Simulation summary

ThHg2 (space group P63/mmc); DFT-r2SCAN; DOS at E$_{F}$ with SOC 0.23 per eV per atom
C$_{15}$H$_{15}$NO$_{4}$S (space group P-1); r²SCAN+rVV10; calculated minimum vertical gap between the valence and conduction bands 3.13 eV
NaBC$_{6}$H$_{3}$F$_{5}$ (space group P2$_{1}$); r²SCAN+rVV10; modulus of rigidity (G) 5.8 GPa; modulus of elasticity 15.7 GPa; Poisson's ratio ν 0.35; volumetric mass density 1.96 g/cm3; K 15.9 GPa; universal anisotropy 1.4
CaRu$_{2}$Ga$_{3}$ (space group P6/mmm); DFT-r2SCAN; Ru 4d PDOS per atom integrated over occupied states 7.5; centre of gravity of the occupied Ru 4d states with respect to the Fermi energy -2.37 eV; Ga 4s PDOS per atom integrated over occupied states 1.1; centre of gravity of the occupied Ga 4s states with respect to the Fermi energy -7.15 eV; Ga 4p PDOS per atom integrated over occupied states 2.2; centre of gravity of the occupied Ga 4p states with respect to the Fermi energy -3.82 eV
Rb2GeCl6 (space group Fm-3m); r²SCAN+rVV10; volume 26 A^3/atom
CaMnInBr5 (space group C2/c); r²SCAN+U+rVV10; ⟨V$_{Bader}$⟩(Ca) 13.8 Å³; ⟨V$_{Bader}$⟩(Mn) 15.2 Å³; ⟨V$_{Bader}$⟩(In) 33.1 Å³; ⟨V$_{Bader}$⟩(Br) 41.2 Å³
Ti$_{6}$NiIn$_{2}$ (space group P-62m); DFT-r2SCAN; In 5p PDOS per atom integrated over occupied states 2.7; centre of gravity of the occupied In 5p states with respect to the Fermi energy -2.24 eV
PdCrIrO$_{6}$ (space group P-31c); DFT-HSE06; calculated single-spin-channel band gap 1.80 eV